Simulation summary

Compound, Method, ΔEc (second layer relative to the first layer) [eV], ΔEv (first layer relative to the second layer) [eV], Calculated band gap Eg of the first layer [eV], Calculated band gap Eg of the second layer [eV]
In0.5625Ga0.4375As/AlAs0.5Sb0.5 on InP(001), HSE06 + SOC, 0.910, 0.055, 0.601, 1.566
InP/AlP0.375Sb0.625 on InP(001), HSE06 + SOC, 0.484, -0.485, 1.384, 1.383
"ZnSe/Zn0.4375Mg0.5625S0.9375Te0.0625, (001) orientation, at the in-plane lattice constant of ZnSe", HSE06 + SOC, 0.337, 0.578, 2.323, 3.238
In0.4375Al0.5625As/In0.625Al0.375As0.5625P0.4375 on InP(001), HSE06 + SOC, -0.067, 0.049, 1.528, 1.510